First-principles data

## BaIrRh2In4 in R-3m
PBEsol results
remark: without LO-TO splitting
highest zone-center phonon: 194 cm⁻¹

## YPd6Sb in P4/mmm
PET-MAD-S 1.6 (machine-learned potential) results
remark: without LO-TO splitting
highest zone-center phonon: 186 cm⁻¹

## alpha-ThSi2-type LaSi2
r2SCAN results
remark: without LO-TO splitting
highest zone-center phonon: 410 cm⁻¹

## VMnIrNi in Pmmm
PET-OMat-S (machine-learned potential) results
remark: without LO-TO splitting
highest zone-center phonon: 254 cm⁻¹

## LuWO4 in C2/c
PET-OMat-S (machine-learned potential) results
remark: without LO-TO splitting
highest zone-center phonon: 767 cm⁻¹

## Ti5IrGa2 in I4/mmm
PBEsol results
remark: without LO-TO splitting
highest zone-center phonon: 288 cm⁻¹

## MgCd4S3Se2 in R3m
PBEsol results
remark: without LO-TO splitting
highest zone-center phonon: 355 cm⁻¹

## TiNb2Pt4Al in R-3m
PBEsol results
remark: without LO-TO splitting
highest zone-center phonon: 438 cm⁻¹

## Hf2FeCoNi2GaAl in Pmm2
SevenNet-0 (machine-learned potential) results
remark: without LO-TO splitting
highest zone-center phonon: 290 cm⁻¹

## WAg in Pm-3m, external pressure of 6 GPa
PBEsol results
remark: without LO-TO splitting
highest zone-center phonon: 169 cm⁻¹

## Mn2Fe3Pt2Ni in Pmm2
PBEsol results
remark: not the ground state; doubtful: it relaxed to a cell whose proportions differ from the given one's by over 8%; without LO-TO splitting
highest zone-center phonon: 304 cm⁻¹

## BaSrAgBi in F-43m
PBEsol results
remark: without LO-TO splitting
highest zone-center phonon: 99 cm⁻¹

## PbHg2SeTe2 in P3m1
SevenNet-0 (machine-learned potential) results
remark: without LO-TO splitting
highest zone-center phonon: 137 cm⁻¹

## WAu5Pd2 in Fmmm
EAM (force field) results
remark: without LO-TO splitting
highest zone-center phonon: 150 cm⁻¹

## Cs2NaIrCl6 in Fm-3m
SevenNet-l3i5 (machine-learned potential) results
remark: without LO-TO splitting
highest zone-center phonon: 317 cm⁻¹

## C4HClN2S2 in P2_1/c
PET-OMat-S+D3(BJ) (machine-learned potential) results
remark: without LO-TO splitting
highest zone-center phonon: 3111 cm⁻¹